Calculations on the reaction SiH3N(CH3)2* → N(CH3)2* + SiH3* on Si-terminated NiSi2(111) precovered with 8.7 Cl per nm² (1.15 nm² cell) with rev-vdW-DF2 (remark: the surface itself rearranges) yield a r(N···Si) of the scissile bond in the transition structure of 2.14 Å, a TS imaginary mode frequency with a frozen slab (absolute value) of 202 cm-1, a Q_ads^TS (Bader, net) of -0.13 e and a ZPE difference between transition state and initial state of 0.06 eV.